First-principles data

Formula; System; Method; Remark; Result
Si–Si bond oxidation by ClO⁻ in water at a SiF2-Si edge site of the H-capped Si10 cage cluster modeling Si(100); one-step oxidation, [etchant] = 1 M, 3 extra explicit H2O; ωB97M-V/C-PCM//B3LYP-D4; "this method missed its lab check; rough, as its top isn't a saddle; only the oxidant's O transfer was searched, and its Cl transfer may be much faster"; "Gibbs energy barrier at 25 °C (largest rise from the reactants or any minimum reached first) 38.3 kJ/mol; log10 of the Eyring rate per bond in s⁻¹ (25 °C, 1 mol/L of etchant) 6.1"
ruthenium grain-boundary diffusion along the CSL Σ5 (210)[001] symmetric tilt boundary in face-centred cubic copper; -; RPBE; the same calculation in r2SCAN missed its lab check; "energy of the substitutional Ru above the most stable state of Ru there 0.00 eV; energy of the pair of substitutional Ru and a vacancy on Cu sites above the most stable state of Ru there 0.34 eV; energy of the Ru interstitial or interstitialcy above the most stable state of Ru there 0.18 eV"
4H-SiC(0001), with one OH on each top Si atom; ordered monolayer of the aminosilane C15H33NSi (O-H* + R-SiMe2(NMe2) → O-SiMe2R* + HNMe2, R = undec-10-enyl), 2.44 molecules per nm², 1 per cell; rev-vdW-DF2; "not checked against measurements; on the hexagonally stacked one of this polytype's two terraces"; "reaction energy per molecule (from the uncoated surface and the gas, negative if favourable) -0.78 eV; reaction energy per area (from the uncoated surface and the gas, negative if favourable) -1.9 eV/nm²"
2H-MoS2 (P63/mmc) with W on 4.17% of the Mo sites (7.7×10²⁰ cm⁻³); bulk layered crystal, periodic array of neutral dopants, at the undoped r2SCAN+rVV10 lattice, no spin-orbit coupling; r2SCAN on r2SCAN+rVV10 geometries; not checked against measurements; "shift of the valence band edge on doping (aligned at the host's cores) 0.002 eV; spectral weight kept by the valence band edge 100 %; share of the valence band edge on W 2.0 %; shift of the conduction band edge on doping (aligned at the host's cores) 0.004 eV; spectral weight kept by the conduction band edge 98 %; share of the conduction band edge on W 0.6 %"
a-Ga-Zn-O (cation ratio Ga:Zn = 1:1); "Zn atom (neighbours O at 1.89, 1.95, 1.99 and 2.06 Å; nearest metal Ga at 2.82 Å), defect-free, melt-quenched sample 8"; DFT (r2SCAN); "not checked against measurements; a learned potential made the glass"; initial-state Zn 1s binding-energy shift (relative to its element's mean in the defect-free film) 0.04 eV
amorphous mixed oxide of indium, gallium and zinc in the atomic proportions 1:2:1; Ga atom (bonded to 5 O at 1.88 to 2.00 Å), defect-free, melt-quenched sample 7; r2SCAN with semicore states; "such values missed their lab check; a learned potential made the glass"; quadrupole coupling C_Q of ⁷¹Ga -10.4 MHz
Si(100)-(2×1) surface made up of H–Si–Si–OH dimers with all OH groups on one side of the row; band of the bend of SiH bonded to three Si (2 modes per cell) at the reacting site before the step O-H* + HfCl4 → O-HfCl3* + HCl, cell covering 1.2 square nanometres; rev-vdW-DF2; not checked against measurements; infrared intensity (per cell, field normal to the surface) 0.9 km/mol
water-phase oxidation of Si-Si in the silicon model cluster SiHF2-SiH3 by peroxyacetic acid with HF; multi-step oxidation pathway, 3 extra explicit waters, 1 mol L⁻¹ pre-associated etchant; B3LYP-D4/C-PCM; this method missed its lab check; Gibbs energy rise at 25 °C (between the two points that set ωB97M-V's barrier) 37.0 kJ/mol